First-principles data

C4H6N6O5 (#4) by r²SCAN+rVV10 -> number of electrons in occupied 2p states per N atom 2.8, occupied N 2p band center relative to the valence band maximum -5.82 eV
YbOsB2 (Pnma) by DFT (r2SCAN) -> number of electrons in occupied 5d states per Yb atom 2.1, centroid of the occupied Yb 5d PDOS (EF = 0) -3.81 eV, number of electrons in occupied 4f states per Yb atom 13.5, centroid of the occupied Yb 4f PDOS (EF = 0) -0.58 eV, number of electrons in occupied 5d states per Os atom 6.7, centroid of the occupied Os 5d PDOS (EF = 0) -3.32 eV